crystal	symmetry	system	theory	remark	result
CoTeS	-	boron substituting for sulfur in a sheet, 1 in 12	r2SCAN+SOC	doubtful: it includes the strain energy of another functional's geometry	substitutional energy 2.49 eV
RbKPtTe2	Imm2	-	LDA	doubtful	orientationally averaged effective hole mass (harmonic average) 1.532 m0
Ta8Ir	I4/mmm	neutral Ta vacancy (14-fold site), 27-atom cell	HSE06	-	D(E) averaged from about 0.4 eV below to about 0.4 eV above E<sub>F</sub> 0.793 states/eV per atom
AsP<sub>3</sub>	P-1, triclinic	-	vdW-DF2	-	Voigt–Reuss–Hill shear modulus 14.05 GPa; Hill-averaged Young's modulus 35.62 GPa; mixing energy relative to P and As in the Cmce structure 20.96 meV/atom; Hill-averaged Poisson ratio 0.268
Ti<sub>2</sub>NiAs (010) surface	P2<sub>1</sub>/m, monoclinic	5.4 Å film	LDA	doubtful: it includes the strain energy of another functional's geometry	surface energy σ 2.30 J m⁻²
MgPtPd2	P4/mmm	Au substituting for Pd, 1 in 16	r2SCAN+rVV10+SOC	doubtful: it includes the strain energy of another functional's geometry	substitutional energy -0.04 eV
YZr<sub>2</sub>Ga (110) surface	Cmcm, orthorhombic	4.2 Å film	HSE12s	doubtful	D(E) averaged from about 0.2 eV below to about 0.2 eV above E<sub>F</sub> 1.104 states/eV per atom
SrPdNiAl5	Imm2	-	HSE06	-	D(E) averaged from about 0.2 eV below to about 0.2 eV above E<sub>F</sub> 0.261 states/eV per atom
4H-niobium diselenide	P-6m2, hexagonal	sodium substituting for niobium (site 1 of 3), 1 in 16	rev-vdW-DF2	doubtful: it includes the strain energy of another functional's geometry	substitutional energy 2.95 eV
Mg<sub>2</sub>GaGe	P2<sub>1</sub>/m, monoclinic	neutral gallium interstitial, 32-atom cell, from the pure elements	r2SCAN+rVV10	doubtful: it includes the strain energy of another functional's geometry	E<sub>form</sub> 1.37 eV
SrNiAl<sub>2</sub>	Cmcm, orthorhombic	-	PET-OMat-S (machine-learned potential)	-	Voigt–Reuss–Hill shear modulus 37.06 GPa; Hill-averaged Young's modulus 91.33 GPa; Hill-averaged Poisson ratio 0.232; polycrystalline longitudinal sound velocity 5.153 km s⁻¹; transverse acoustic velocity v<sub>T</sub> in polycrystalline form 3.043 km s⁻¹; Debye temperature from elastic constants 365.2 K
RbMn5S8	C2/m	-	HSE06	-	maximum atom-resolved spin moment 3.926 μB
scheelite SrWO4	I41/a	Lu substituting for Sr, 25% Lu	PBEsol	-	total spin moment m<sub>s</sub> of the cell 0.987 μB
Ba<sub>2</sub>NiPtO<sub>6</sub>	P3m1, trigonal	-	revM06	-	computed band-gap energy 4.46 eV
FeCo<sub>2</sub>Pt (100) surface	I-4m2, tetragonal	3.6 Å film	r²SCAN	-	D(E) averaged from about 0.2 eV below to about 0.2 eV above E<sub>F</sub> 0.749 states/eV per atom; degree of spin polarisation around E<sub>F</sub> -63.18 %; maximum atom-resolved spin moment 3.324 μB
Ti<sub>2</sub>Ni<sub>3</sub>Cu	P-3m1, trigonal	neutral copper monovacancy, 36-atom cell, from the pure elements	vdW-DF2	doubtful: it includes the strain energy of another functional's geometry	E<sub>form</sub> 1.02 eV
MgNi<sub>4</sub>P<sub>2</sub> (10-11) surface	R-3m, rhombohedral	9.7 Å film	HSE06	-	D(E) averaged from about 0.2 eV below to about 0.2 eV above E<sub>F</sub> 0.388 states/eV per atom
ordered MgGeSe<sub>1.5</sub>Te<sub>1.5</sub>	Cm, monoclinic	-	MACE-MPA-0 (machine-learned potential)	-	E<sub>f</sub> -0.43 eV atom⁻¹
ReNb3Se8	#8	2D form, 2 layers	r2SCAN+D3(BJ)	-	degree of spin polarisation around E<sub>F</sub> -62.14 %
yttrium hexaboride	Pm-3m, cubic	lead substituting for yttrium, 1 in 8	r2SCAN+SOC	-	substitutional energy 4.62 eV
Sc4Cu2ZnAl	R-3m	-	HSE06	doubtful: it includes the strain energy of another functional's geometry	E<sub>f</sub> -0.36 eV atom⁻¹
PtPd<sub>3</sub>Bi<sub>8</sub> (0001) surface	R-3, rhombohedral	7.8 Å film	PBEsol	-	surface energy σ 0.76 J m⁻²
SnGeTe3	-	Al substituting for Ge in a sheet, 1 in 6	r2SCAN+SOC	doubtful: the average over energy may be far from the value at the Fermi level itself, and can even change the other way	D(E) averaged from about 0.4 eV below to about 0.4 eV above E<sub>F</sub> 0.376 states/eV per atom
LaRuSi<sub>2</sub>	P2<sub>1</sub>/m, monoclinic	barium substituting for lanthanum, 1 in 8	r²SCAN	-	substitutional energy 1.73 eV